Simulation summary

GeSe2 glass, one Kr atom, at one cell's bottleneck, in a ring of 10 Ge and 10 Se atoms, centred 2.55 Å from the nearest atom of the undisturbed glass, closest contact Kr to Se 3.10 Å, at the transition state
functional: r²SCAN+rVV10
remark: a learned potential made the glass
net atomic charge on Kr (Bader): -0.01 e
maximum displacement magnitude among the glass matrix atoms: 1.15 Å
glass-network distortion energy ΔE_dist: 0.57 eV